When interstitial H in MgO (Fm-3m) (with the pure elements as reservoirs) is calculated with r2SCAN with HSE06 band edges (remark: not checked against measurements), the formation energy for E_F in the middle of the band gap is 1.90 eV and the favoured charge state with the Fermi energy at the middle of the band gap is 1 e.
When a Ge-for-As substitution (Ge_As) in zinc blende indium monoarsenide (with the pure elements as reservoirs) is calculated with HSE06 hybrid DFT (remark: not checked against measurements), the formation energy for E_F in the middle of the band gap is 1.62 eV, the favoured charge state with the Fermi energy at the middle of the band gap is -1 e, the defect formation energy of the 0 charge state for E_F at the valence band edge is 1.65 eV and the defect formation energy of the -1 charge state for E_F at the valence band edge is 1.83 eV.
When O on S's site in wurtzite CdS (P63mc) (with the pure elements as reservoirs) is calculated with rev-vdW-DF2 with HSE06 band edges (remark: not checked against measurements), the formation energy for E_F in the middle of the band gap is -0.66 eV and the favoured charge state with the Fermi energy at the middle of the band gap is 0.00 e.
When a Se-for-O substitution (Se_O) in polar orthorhombic zirconium(IV) oxide (on the 4a site with 3 Zr + 1 O neighbours at a mean 2.23 Å, with the pure elements as reservoirs) is calculated with rev-vdW-DF2 with HSE06 band edges (remark: not checked against measurements), the formation energy for E_F in the middle of the band gap is 6.37 eV and the favoured charge state with the Fermi energy at the middle of the band gap is 0.00 e.